Sr2NpSe4 [Pbam] by r2SCAN+rVV10 => distance to the next valence band of its spin 0.08 eV
Br<sub>5</sub>Cs<sub>2</sub>INb [I4mm, tetragonal] by r2SCAN+rVV10 shifted to the HSE06 gap => refractive index at long wavelengths 2.05, electronic permittivity 4.21, refractive index at 589 nm 1.96, birefringence at long wavelengths 0.062, birefringence at 589 nm 0.091, onset of direct absorption at 1 per μm 1.57 eV
Ge<sub>2</sub>Na<sub>4</sub>Te<sub>5</sub> [P-1, triclinic] by r2SCAN+rVV10 => mean Bader charge (Na) 0.85 e, mean Bader charge (Ge) 0.37 e, mean Bader charge (Te) -0.83 e
intermetallic Mg<sub>3</sub>Au<sub>4</sub>Zn<sub>4</sub> [Immm, orthorhombic] by DFT-r2SCAN => nearest neighbours (Au–Zn) 2.61 Å, nearest neighbours (Mg–Au) 2.74 Å
PdAlF6 [P-1] by DFT-r2SCAN => gap slope with pressure -15.0 meV/GPa, calculated gap slope with log volume 0.67 eV, calculated least direct gap slope with log volume 0.72 eV, log moment slope with log volume -0.02, hydrostatic bulk modulus 44.7 GPa
GeIrSe [P2<sub>1</sub>, monoclinic] by r2SCAN + SOC => valence spin splitting 120 meV, conduction spin splitting 150 meV
strontium zirconium arsenide (SrZrAs<sub>2</sub>) [R3m, rhombohedral] by r2SCAN+rVV10 => wavelength (dip in reflectance) 530 nm, reflectance (dip in reflectance) 28 %
strontium calcium protactinium nitride (Sr<sub>3</sub>CaPa<sub>2</sub>N<sub>6</sub>) [C2/m, monoclinic] by DFT-r2SCAN => calculated least direct gap 1.25 eV, calculated band gap with spin-orbit coupling 1.07 eV
plutonium zinc phosphide (PuZn<sub>3</sub>P<sub>3</sub>) [Cmcm, orthorhombic] by DFT-r2SCAN => net magnetic moment 0.00 μB/atom
Fe15Ge [Cmmm] by DFT-r2SCAN => magnetisation 2.40 T, spin polarisation at Fermi level -41 %
KPdTl [P21/m] by DFT-r2SCAN => states at Fermi level with spin-orbit coupling 0.27 per eV per atom
Ge<sub>3</sub>SiZr<sub>4</sub> [Pm, monoclinic] by DFT-r2SCAN => shear modulus 81.2 GPa, Young's modulus 203 GPa, Poisson ratio 0.25, density 6.85 g/cm³, hydrostatic bulk modulus 136 GPa, universal anisotropy index 0.55